DFT results

DFT (PBEsol) run on MnSrSbF (P4/nmm, #129), Zn at the Mn position (ZnMn), 1 of 8 replaced finished: net spin moment of the cell = 4.999 μB, largest spin moment on one atom = 3.620 μB